Calculated properties

We ran HSE06 on C on Si's site next to interstitial O in β-Si3N4 (P63/m) (remark: C_Si–O_i can rearrange into a lower defect; the host may rearrange around O_i(-2)) and found that its E_b (C_Si⁰ + O_i⁻² -> (C_Si-O_i)⁻², positive = bound) is 1.15 eV. We ran r2SCAN+rVV10 on SnHgSe (R3m) and found that its calculated bandgap in the monolayer limit is 1.56 eV. We ran r2SCAN on the (100) face of V7S8 (P-1) (2 S termination above V) and found that its workfunction is 5.32 eV. We ran r2SCAN on N-site F next to Ga-site Al in wurtzite GaN and found that its metastable trap level E_t − E_v (+1/+2) is 2.17 eV and its metastable trap level E_t − E_v (0/+1) is 1.78 eV.